Formula; Symmetry; System; Method; Remark; Result; experimental value
Ti2CoCu; #123; -1% uniaxial strain parallel to [100]; r²SCAN; -; "density of states within about 0.2 eV of the Fermi energy 1.079 states/eV per atom; ⟨v_F⟩ 2.689 10⁵ m/s; energy relative to the unstrained structure 0.667 meV/atom; uniaxial stress σ (positive in tension) -1.561 GPa"; -
bcc indium metal; -; -; PBEsol; -; "density of states within about 0.2 eV of the Fermi energy 0.480 states/eV per atom; ⟨v_F⟩ 14.35 10⁵ m/s"; -
CuAl; #221; -; AM05; -; "density of states within about 0.2 eV of the Fermi energy 0.320 states/eV per atom; ⟨v_F⟩ 8.745 10⁵ m/s"; -
Ni3Cu3Sn2; #166; external pressure of 7.5 GPa; r²SCAN; -; density of states within about 0.2 eV of the Fermi energy 0.393 states/eV per atom; -
MnCrB7C; #6; -; PBEsol; -; "density of states within about 0.2 eV of the Fermi energy 0.288 states/eV per atom; spin polarization near the Fermi level 1.94 %; largest local magnetic moment (spin contribution) 0.460 Bohr magnetons"; -
LuYOsMg; F-43m; -; PBE; -; "density of states within about 0.2 eV of the Fermi energy 0.618 states/eV per atom; ⟨v_F⟩ 4.406 10⁵ m/s"; -
LiBe2SiGe; #129; under biaxial strain of -1.5% in the (001) plane, other dimensions fixed; PBE; doubtful; density of states within about 0.2 eV of the Fermi energy 0.205 states/eV per atom; -
Nb2CN; #44; +1% biaxial strain parallel to (001); PBE; -; "density of states within about 0.2 eV of the Fermi energy 0.536 states/eV per atom; ⟨v_F⟩ 3.299 10⁵ m/s; energy relative to the unstrained structure 4.422 meV/atom; average in-plane normal stress (+ tensile, − compressive) 6.358 GPa"; -
ZrTaNb2N4; #156; -; r²SCAN; -; density of states within about 0.2 eV of the Fermi energy 0.213 states/eV per atom; -
HfZrSe2Te2; #6; -; PBE+D3(BJ); -; density of states within about 0.2 eV of the Fermi energy 0.211 states/eV per atom; -
siderite (iron(II) carbonate); #167; +1.5% uniaxial strain parallel to [1-100]; PBEsol; -; "density of states within about 0.2 eV of the Fermi energy 0.926 states/eV per atom; spin polarization near the Fermi level -100 %; largest local magnetic moment (spin contribution) 3.387 Bohr magnetons; energy relative to the unstrained structure 0.757 meV/atom; uniaxial stress σ (positive in tension) 1.911 GPa"; unstrained FeCO3 (calcite type, R-3c): ordered moment = 5 μB (for Fe, neutron diffraction)
TiTaO4; #65; external pressure of 15 GPa; PBEsol; -; density of states within about 0.2 eV of the Fermi energy 0.564 states/eV per atom; -
GeSi3C3Sn; #156; +1% uniaxial strain parallel to [1-100]; r²SCAN; -; density of states within about 0.2 eV of the Fermi energy 0.139 states/eV per atom; -
AgAl4; P-6m2; -; PBE; -; density of states within about 0.2 eV of the Fermi energy 0.367 states/eV per atom; -
B5N4P; #160; under biaxial strain of -4.5% in the (0001) plane, other dimensions fixed; GFN1-xTB (tight binding); -; "density of states within about 0.2 eV of the Fermi energy 0.103 states/eV per atom; energy relative to the unstrained structure 75.08 meV/atom; average in-plane normal stress (+ tensile, − compressive) -39.78 GPa"; -
FeB-type TiSi; Pnma; +3% biaxial strain in the (010) plane; LDA; -; density of states within about 0.2 eV of the Fermi energy 0.378 states/eV per atom; -